Formula & Symmetry & Theory & Mean atomic volume [Å^3/atom] \\
\hline
Mg2LaZnSb3 & P63/mmc & r2SCAN & 30.3 \\
HfPd₉Sn₂ & P4/mmm, no. 123 & HSE06 & 15.9 \\